Simulation summary

hydroxylated α-cristobalite SiO<sub>2</sub>(101) with 4.9 single silanols per nm², reaction O-H* + VOCl3 → O-VCl3(OH)* (addition across a double bond), 1.63 nm² supercell by r2SCAN+rVV10 (remark: not checked against measurements; a lower path may exist) -> activation barrier (from the adsorbed state) 1.02 eV, transition-state energy (relative to the separated reactants) 0.50 eV, reverse barrier 0.66 eV, overall barrier (largest rise from any state to a later one) 1.02 eV